[rev-vdW-DF2] the reaction N2O* → NO* + N* on Ru(0001) precovered with 1.3 PhEt per nm², 1.59 nm² cell, PhEt: ethylbenzene (remark: this method missed its lab check on clean surfaces' barriers): activation energy from the adsorbed reactant = 0.12 eV, reverse reaction barrier with respect to separately adsorbed products = 2.19 eV, transition-state energy referenced to the vapour-phase reactant = -1.33 eV
[rev-vdW-DF2] MoO₂F₂(a) → MoOF₂(a) + O(a) on the Mo(110) surface with a preadsorbed hydrogen density of 10.7 atoms/nm², periodic surface cell of 1.12 square nanometres (remark: this method missed its lab check on clean surfaces' barriers; only an estimate, as no saddle converged): activation energy from the adsorbed reactant = 0.42 eV, transition-state energy referenced to the vapour-phase reactant = -3.15 eV